BiGeTe3 (P-31m) was studied in rVV10, where its volume equals 35 Å³/atom.

Within r2SCAN+rVV10 with HSE06 band edges, Fm-3m Ag(110) on Pn-3m Cu2O(110), fit 2 (remark: this method failed a lab check: a barrier's change between two metals on one substrate) is found to have an electron barrier of 0.993 eV and a hole barrier of 0.959 eV.

Ti(0001) on Hf-ended SrHfO3(101) (orthorhombic perovskite structure) was studied in r2SCAN+rVV10 (remark: this method failed a lab check: a work of adhesion's change between two substrates), where its work of separation equals 2.20 J/m², its work of adhesion (at most twice the metal's surface energy) equals 2.20 J/m² and its contact angle equals 95.0 degrees.

Within r2SCAN+rVV10, Fdd2 Au2O3(100) on Imma Zn2SnO4(001) [spinel (100)] is found to have a work of separation of 1.45 J/m², a shortest distance across of 1.97 Å and an interface dipole of 0.362 eV.

Amm2 BaTiO3(100) on top of P-3m1 CaZn2P2(0001) was studied in r2SCAN+rVV10 with HSE06 band edges, where its valence offset (film less substrate) equals -3.33 eV and its conduction offset (film less substrate) equals -1.31 eV.

Within r2SCAN+rVV10, Pm-3m PrCd(111) on R-3m PtCoO2(0001) is found to have a work of separation of 4.66 J/m², a shortest distance across of 2.72 Å and a contact potential of -2.58 eV.

P4/nmm LaOCl(001) on top of Pm-3m BaSnO3(100) was studied in r2SCAN+rVV10 with HSE06 band edges, where its valence offset (film less substrate) equals -1.93 eV and its conduction offset (film less substrate) equals 1.09 eV.

the Fm-3m Ag(100)/C2/m CuNbO3(110) interface was studied in r2SCAN+rVV10, where its shortest distance across equals 2.43 Å and its interface dipole equals -0.279 eV.

Ni2Si in contact with GaP(100) was studied in DFT-r2SCAN, where its interface energy equals 1.39 J/m².

P-4m2 InGaSb2(100) [zincblende (110)] on top of P63/mmc InSe(0001) was studied in r2SCAN+rVV10 with HSE06 band edges, where its valence offset (film less substrate) equals 1.21 eV and its conduction offset (film less substrate) equals 0.203 eV.

Within r2SCAN+rVV10 with HSE06 band edges, a Fm-3m Au(110)/Ia-3 In2O3(110) stack (remark: this method failed a lab check: a barrier's change between two metals on one substrate) is found to have an electron barrier of 0.175 eV and a hole barrier of 2.43 eV.

4H SiC(0001)B on P-3m1 CaMg2N2(0001), fit 2 was studied in r2SCAN+rVV10, where its work of separation equals 2.82 J/m², its shortest distance across equals 1.66 Å and its interface dipole equals 1.24 eV.

P4/nmm PrOBr(001) on Fm-3m GeTe(100) was studied in r2SCAN+rVV10 with HSE06 band edges (remark: 4f levels left out), where its valence offset (film less substrate) equals -3.41 eV and its conduction offset (film less substrate) equals 1.68 eV.

the Pm-3m TbZn(111)/Pnma Cr3C(010) interface was studied in r2SCAN+rVV10, where its work of separation equals 4.03 J/m², its shortest distance across equals 2.44 Å and its contact potential equals -1.01 eV.

Within r2SCAN+rVV10, P63/mcm Zr5Al3C(10-10) on I-42d AgAlS2(101) is found to have a shortest distance across of 2.34 Å and an interface dipole of 0.256 eV.

the Ca2MgNi16(01-11) surface (R3m) was studied in DFT-r2SCAN, where its surface energy equals 1.9 J/m2.

the F-43m BP(100)/Ibam Ba2ZnBi2(010) interface was studied in r2SCAN+rVV10, where its work of separation equals 1.06 J/m², its shortest distance across equals 2.79 Å and its interface dipole equals 2.59 eV.

Within HSE06 + SOC, an In0.25Al0.6875Ga0.0625As0.75P0.25/In0.0625Al0.625Ga0.3125As heterostructure (substrate: In0.5625Al0.4375P(001)) is found to have an electron barrier from the first layer into the second of 0.0902 eV, a hole barrier from the first layer into the second of -0.120 eV, a computed first layer's gap of 1.95 eV and a computed second layer's gap of 1.92 eV.

the HfN(100)–1L-Bi2Te3 interface was studied in r2SCAN+rVV10, where its unrelaxed work of separation equals 1.31 J/m², its spacing equals 2.92 Å, its work function of the contact equals 2.27 eV and its change of vacuum level on adding the sheet equals 1.77 eV.

the Im-3m Na(111)/Pm-3m NdZn(111) interface, fit 3 was studied in r2SCAN+rVV10, where its work of separation equals 1.13 J/m², its shortest distance across equals 3.00 Å and its contact potential equals -1.05 eV.

Within r2SCAN+rVV10, the P6222 NbGe2(0001)/Pm-3m PdCu3(111) interface is found to have a work of separation of 3.45 J/m², a shortest distance across of 2.45 Å and a contact potential of -0.614 eV.

Within r2SCAN+rVV10, the P63/mmc Hf(10-10)/Pnma Rb2ZnCl4(011) interface (remark: this method failed a lab check: work of separation) is found to have a work of separation of 1.26 J/m².

Fm-3m Al(111) on Fm-3m Rh(111), fit 4 was studied in r2SCAN+rVV10, where its work of separation equals 5.47 J/m², its shortest distance across equals 2.51 Å and its contact potential equals -1.12 eV.

the I4/mmm Ba4As2O(001)/4H SiC(11-20) interface was studied in r2SCAN+rVV10, where its work of separation equals 1.44 J/m², its shortest distance across equals 2.50 Å and its interface dipole equals -2.31 eV.